First-principles data

We ran r²SCAN on a neutral Sb vacancy (site 2 of 2) in Al5Sb3Te3 in Pmm2 (44-atom cell) and found that its mean outward shift of the defect site's first shell of neighbours is -0.165 Å and its largest shift of a host atom is 0.692 Å.
When substitutional cadmium on the palladium site (Cd(Pd)) in tetragonal Hf4PdGa in P4/mcc (1 in 4) is calculated with MACE-MPA-0 (machine-learned potential), the substitution energy is 1.81 eV.
When orthorhombic ZrWSi in Fmmm is calculated with PET-MAD-S 1.6 (machine-learned potential), the volume is 17.2 Å³/atom.
We ran r²SCAN on a hexagonal Rb2NaP(10-10) slab in P63/mmc (13.7 Å film) and found that its surface energy is 0.45 J/m2.
When a neutral missing copper atom (v(Cu)) (next to 2 Al, 4 Cu and 5 Pt) in triclinic Pt4Cu3Al3 in P1 (30-atom cell, from the pure elements) is calculated with r2SCAN+SOC (remark: doubtful: it includes the strain energy of another functional's geometry), the formation energy is 1.27 eV.
When a neutral missing germanium atom (v(Ge)) in tetragonal Ca2Ir2GeSi in P4mm (24-atom cell) is calculated with r2SCAN+SOC, the density of states within about 0.4 eV of the Fermi level is 0.476 states/eV per atom.
When a neutral Sc-on-Ga antisite (site 1 of 2) in ScIn3Ga2N6 in P3m1 (36-atom cell, from the pure elements) is calculated with r2SCAN+D3(BJ)-ATM, the formation energy is -2.88 eV.
When the (010) surface of TiSi in Cmmm (12.4 Å film) is calculated with r2SCAN+rVV10 (remark: doubtful: it includes the strain energy of another functional's geometry), the surface energy is 1.43 J/m2.